- Cu3PS4 (space group Pmn21): BSE on r2SCAN S K-edge linear dichroism 0.35 Mb, energy of the first S K-edge peak below the conduction band minimum (BSE) 1.0 eV
- CsSnS3 (space group P-1): BSE on r2SCAN S K-edge linear dichroism 1.12 Mb, energy of the first S K-edge peak below the conduction band minimum (BSE) 1.4 eV